Calculated properties

Within DFT-r2SCAN, Fe3Co3Si2 [R3m] is found to have an interband ε2 (0.5 eV) of 14, an interband ε2 (0.75 eV) of 3.7, an interband ε2 (1 eV) of 2.1, an interband ε2 (1.25 eV) of 9.1, an interband ε2 (1.5 eV) of 14 and an interband ε2 (2 eV) of 26.